First-principles data

According to r²SCAN, Si migration by the vacancy mechanism in V2AlC [P63/mmc] (on Al's site, paired with a vacancy of Al) has a magnetic moment of Si (in the lowest state) of 0.0 μB, a relaxation volume (in the lowest state) of -4.8 Å³, a shortest Si-V distance (in the lowest state) of 2.64 Å and a shortest Si-Al distance (in the lowest state) of 2.81 Å. At the r²SCAN level, vacancy-assisted Si migration in titanium [P6₃/mmc] (on the Ti sublattice, in a pair with one Ti vacancy) shows a magnetic moment of Si (in the lowest state) of 0.01 μB, a relaxation volume (in the lowest state) of -13.4 Å³ and a shortest Si-Ti distance (in the lowest state) of 2.74 Å.